First-principles data

r²SCAN predicts that Mg<sub>3</sub>Pd<sub>2</sub>Ag<sub>3</sub> (P-62m, hexagonal) has a formation enthalpy of -0.35 eV atom⁻¹.
r2SCAN+U gives PbCr<sub>3</sub>(BO<sub>3</sub>)<sub>4</sub> (R32, rhombohedral) a volume per atom of 9.8 Å³ per atom.
r²SCAN predicts that RbKFe4S6 (Amm2) has a magnitude of e²qQ/h at the K site of 0.582 MHz, a frequency of the uppermost K NQR line of 0.291 MHz, a V<sub>zz</sub>(Fe) of 3.03 ×10²¹ V/m² and an asymmetry parameter η of the Fe EFG tensor of 0.43.
r²SCAN predicts that MgPd6Au2 (P42/mnm) has a density of states at the Fermi level with spin-orbit coupling of 0.77 per eV per atom.